{"compound": "monoclinic B2LaNi2", "space_group": "No. 15", "method": "r2SCAN, for its lowest face", "E_surf [J/m^2]": 1.38, "work function Φ [eV]": 2.17}
{"compound": "tetragonal BiGa2Sr5", "space_group": "No. 140", "method": "r2SCAN+rVV10, for its lowest face", "E_surf [J/m^2]": 0.60, "work function Φ [eV]": 3.47}
{"compound": "orthorhombic CSeTi3", "space_group": "No. 63", "method": "r2SCAN, for its lowest face", "E_surf [J/m^2]": 0.98, "work function Φ [eV]": 4.32}
{"compound": "tetragonal SZr", "space_group": "No. 129", "method": "r2SCAN, for its lowest face", "E_surf [J/m^2]": 0.35, "work function Φ [eV]": 3.35}